DFT results

Compound; Space group; System; Theory; Remark; Result
MoRhAl; Imm2; lattice parameters set to MoRhCu values; r²SCAN-L; -; "N(E) within ~0.2 eV of E_F 0.642 states/eV per atom; mean carrier speed at the Fermi energy 3.945 10⁵ m/s"
Y2RuAl; P4/mmm; -; WC; -; "N(E) within ~0.2 eV of E_F 0.531 states/eV per atom; mean carrier speed at the Fermi energy 4.729 10⁵ m/s"
TiPtHg; P4/nmm; [100]–[001] shear strain: +3.6%; HISS; -; "N(E) within ~0.2 eV of E_F 0.451 states/eV per atom; strain-induced change in total energy 2.844 meV per atom; shear stress τ 1.363 GPa"
HfZr3Pd2; P4mm; -; WC; -; N(E) within ~0.2 eV of E_F 0.710 states/eV per atom
HfFeIrIn; F-43m; biaxially strained by +1.2% in the (110) plane; OFR2; -; "N(E) within ~0.2 eV of E_F 0.237 states/eV per atom; mean carrier speed at the Fermi energy 2.221 10⁵ m/s; strain-induced change in total energy 4.949 meV per atom; mean in-plane normal stress in the tension-positive convention 4.317 GPa"
La6Cu3Ni; Amm2; +0.5% [010] uniaxial strain; DFT-HSE06; doubtful; N(E) within ~0.2 eV of E_F 0.801 states/eV per atom
L12 CrNi3; -; +1% [001] uniaxial strain; AM05+SOC; -; "N(E) within ~0.2 eV of E_F 1.208 states/eV per atom; highest spin moment of any atom 2.132 μ_B; maximum on-site orbital magnetic moment (absolute value) 0.014 μ_B"
1T-TiSe2; -; +2.4% [1-100] uniaxial strain; r²SCAN+D3(BJ); -; "N(E) within ~0.2 eV of E_F 0.221 states/eV per atom; mean carrier speed at the Fermi energy 2.970 10⁵ m/s; strain-induced change in total energy 4.273 meV per atom; uniaxial tensile stress (negative in compression) 2.541 GPa"
Cs2KRuH6; Fm-3m; -; DFT-HSE06; doubtful: the run may have ended in a false, metastable or unconverged electronic or spin state; "N(E) within ~0.2 eV of E_F 0.745 states/eV per atom; spin polarization ratio near the Fermi energy -100 %"
Ca2Sn2AsP; P4mm; -; DFT-r2SCAN; -; "N(E) within ~0.2 eV of E_F 0.227 states/eV per atom; unscreened plasma energy averaged over polarisation directions 4.380 eV; ab-plane unscreened plasma frequency 5.205 eV; c-axis Drude plasma frequency 1.836 eV; direction-averaged resistivity scaling figure of merit (ρ_0λ) 25.54 10⁻¹⁶ Ω m²; in-plane ρλ product 18.92 10⁻¹⁶ Ω m²"
EuMn2Sb2; P-3m1; -; DFT-HSE06; not the ground state; "N(E) within ~0.2 eV of E_F 0.054 states/eV per atom; spin polarization ratio near the Fermi energy -42.91 %; highest spin moment of any atom 7.066 μ_B"
Au3Cu; Pm-3m; biaxially strained by +1% in the (110) plane; WC; doubtful: the k-mesh, or the interpolation on it, may be too coarse; "N(E) within ~0.2 eV of E_F 0.327 states/eV per atom; mean carrier speed at the Fermi energy 8.331 10⁵ m/s"
Ba3Li2Zn; P4/mmm; -; AM05; -; N(E) within ~0.2 eV of E_F 1.026 states/eV per atom
Pd2CuAs; Fm-3m; -; r²SCAN-L; -; "N(E) within ~0.2 eV of E_F 0.417 states/eV per atom; mean carrier speed at the Fermi energy 6.418 10⁵ m/s"
C15 LaCo2; Fd-3m; -; DFT-HSE06; -; "N(E) within ~0.2 eV of E_F 0.829 states/eV per atom; spin polarization ratio near the Fermi energy -62.75 %; highest spin moment of any atom 1.568 μ_B"
HfPt2Ga; P63/mmc; -; DFT-HSE06; -; "N(E) within ~0.2 eV of E_F 0.291 states/eV per atom; G_VRH 75.63 GPa; VRH-averaged elastic modulus E 201.4 GPa; elastic stiffness c11 314.4 GPa; elastic stiffness c12 166.2 GPa; elastic stiffness c13 124.3 GPa"